DFT results

r2SCAN+rVV10 run on Br5 Cs1 Hg2 (P21/m, No. 11) finished: density = 5.75 g/cm³, energy above competing phases = -2 meV/atom, cohesive energy = 2.16 eV/atom
hybrid DFT (HSE06) run on As1 P3 Sn2 Zn2 (C2, No. 5) finished: formation energy = -0.26 eV/atom
DFT (r2SCAN) run on PtSnTe (Pca21), (010) surface finished: work function = 5.00 eV
the study of doping limits (r2SCAN, against HSE06's band edges) run on Ga1 O5 Sr1 Ta1 (C2/c, No. 15) finished: n-type doping limit below the conduction-band bottom = 0.82 eV, p-type doping limit above the valence-band top = 1.71 eV
DFT (r2SCAN) run on Al7 O48 Ru1 Y24 (Cm, No. 8) finished: bulk modulus = 151 GPa
G₀W₀@r2SCAN (with r2SCAN's spin-orbit coupling added) run on HgZn2Se3 (Imm2) finished: theoretical least direct gap by G0W0 with spin-orbit coupling = 1.35 eV, theoretical excess of the least direct gap over the band gap by G0W0 with spin-orbit coupling = 0.00 eV
hybrid DFT (HSE06) run on N6 W1 Zr3 (Iba2, No. 45) finished: theoretical band gap = 2.42 eV
DFT (r2SCAN) run on Gd2 O6 W1 (C2/c, No. 15) finished: formation energy = -3.25 eV/atom; vs expt.: formation enthalpy = -2824 kJ/mol